Calculated properties

compound, space group, experimental value, functional, remark, result
Cs3Sr2Cl7, "I4/mmm, #139", -, G0W0 with the Bethe-Salpeter equation (from r2SCAN), "estimated for the indirect exciton, with the direct one at 7.01 eV", theoretical optical bandgap at the G0W0/BSE level 6.90 eV
Na7Fe3O10, "C2/m, #12", -, r2SCAN+U, -, theoretical VBM–CBM gap 0.97 eV
SrMnCl5, Pmmm, -, r2SCAN+U, -, average volume per atom 32.6 A^3/atom
MnScTiO4, "Imma, #74", -, r2SCAN+U, -, maximum local magnetic moment 4.22 μB; magnetization 0.00 T; energy by which FM order is favored over the best competing order -23 meV per magnetic atom
Be(HF2)2, "I-42d, #122", -, DFT (PBE), -, average volume per atom 15.4 A^3/atom
HgIn2S4 (mercury indium sulfide), "Fd-3m, #227", -, DFT (r2SCAN), -, optical dielectric constant calculated with r2SCAN 7.63
GeSb2O6, "P312, #149", -, "PBEsol, harmonic", -, PBEsol frequency of the lowest zone-center optical mode (imaginary given as negative) 73 1/cm; PBEsol wavenumber of the highest mode at q = 0 with no LO-TO correction 647 1/cm; PBEsol frequency of the softest cell-doubling mode (negative values denote imaginary modes) -41 1/cm; most negative imaginary-mode wavenumber calculated with the PBEsol functional (0 if none) -41 1/cm; maximum phonon frequency (PBEsol) 671 1/cm
NaLaHf2O6, "Fm-3m, #225", -, r2SCAN+rVV10, -, D_calc 7.52 g/cm³; energy above the lowest-energy combination of other phases 139 meV atom⁻¹; cohesion energy 7.04 eV per atom
LiLaTi2O6, "Pmma, #51", -, DFT (r2SCAN), -, total magnetic moment per atom 0.00 Bohr magnetons per atom
Cu2HgSe2, "P21/c, #14", -, DFT (r2SCAN), -, E_form -0.18 eV per atom
Li4HgAs2, "P63/mmc, #194", -, DFT (r2SCAN), -, total magnetic moment per atom 0.00 Bohr magnetons per atom
Na8Li25F33, P-1, -, r2SCAN+rVV10, -, average volume per atom 9.3 A^3/atom
Mn2Al3, "P4132, #213", -, DFT (r2SCAN), -, total magnetic moment per atom 0.00 Bohr magnetons per atom
PuSnAsP, "P4/nmm, #129", -, DFT (PBE), -, D_calc 8.06 g/cm³; energy above the lowest-energy combination of other phases 115 meV atom⁻¹; cohesion energy 3.76 eV per atom; total DOS at the Fermi energy 1.96 per eV per atom
Y3UN4, "Pm-3m, #221", -, DFT (r2SCAN), -, D_calc 7.93 g/cm³; energy above the lowest-energy combination of other phases 44 meV atom⁻¹; cohesion energy 6.45 eV per atom; total DOS at the Fermi energy 0.31 per eV per atom
Ba(OH)2·H2O, Pnn2, "Ba(OH)2(H2O) (phase not stated): density 3.743 g/cm³ (powder, relative density)", r2SCAN+rVV10, -, D_calc 3.84 g/cm³; cohesion energy 4.13 eV per atom